{"compound": "AlSb", "space_group": "F-43m", "method": "a learned potential, quasi-harmonic to first order, on a structure that the potential relaxed and DFT didn't", "thermal expansion along c at 300 K by a learned potential [10⁻⁶/K]": 4.3, "measured": "linear thermal expansion coefficient 3.7 10⁻⁶/K (zincblende, 300 K)"}
{"compound": "CsCaF3", "space_group": "Pm-3m", "method": "a learned potential, quasi-harmonic to first order, on a structure that the potential relaxed and DFT didn't", "thermal expansion along c at 300 K by a learned potential [10⁻⁶/K]": 15.8}
{"compound": "V3Co2SiO", "space_group": "Fd-3m", "method": "a learned potential, quasi-harmonic to first order, on a structure that the potential relaxed and DFT didn't", "thermal expansion along c at 300 K by a learned potential [10⁻⁶/K]": 8.9}
{"compound": "Ni7Cd6", "space_group": "R-3m", "method": "a learned potential, quasi-harmonic to first order, on a structure that the potential relaxed and DFT didn't", "thermal expansion along c at 300 K by a learned potential [10⁻⁶/K]": 16.2}